Within DFT (PBEsol), monoclinic ordered Ga0.25Sc0.5Al0.25N [Cm, monoclinic] is found to have a hole mass (harmonic mean over directions) of 0.436 m_e, a shear modulus (Hill average) of 138.7 GPa, a Young's modulus (Hill average) of 342.8 GPa, a highest zone-centre vibration of the computed cell of 685.2 cm⁻¹, an energy of mixing from GaAl3N4 and GaSc3N4 in the C2/m structure of 50.82 meV/atom and a Poisson's ratio (Hill average) of 0.236.
rhombohedral Y2Al2Se [R-3m, rhombohedral] (in the Y2Ga2Se lattice) was studied in HSE06 hybrid DFT, where its calculated band gap equals 0.00 eV.
Pt6AgSb [Fm-3m] (on the lattice of Pt6CuSb) was studied in SG4, where its lowest optical phonon at the zone centre (negative if imaginary) equals 43.79 cm⁻¹.
Within PET-OMat-S (machine-learned potential), tetragonal ordered AlSb0.5As0.5 [P-4m2, tetragonal] (1:1 superlattice) is found to have a volume of 26.8 Å³ per atom.
Within MS-PBEl, fcc Cu (+2% strain applied along the [110] axis) is found to have a calculated band gap of 0.00 eV. As measured, unstrained Cu (Fm-3m) has a band gap of 0 eV (a metal, no gap).
Within PBE0, Cs2Li2MgZnS4 [C222] is found to have a transverse speed of sound in a polycrystal of 2.338 km/s and an elastic Debye temperature of 267.0 K.
Sc2Zn2Sn [Cmmm] was studied in HSE06 hybrid DFT, where its lowest optical phonon at the zone centre (negative if imaginary) equals 79.33 cm⁻¹.
Within DFT (PBEsol), orthorhombic ZnZrTa [Cmme, orthorhombic] is found to have a volume of 17.7 Å³ per atom.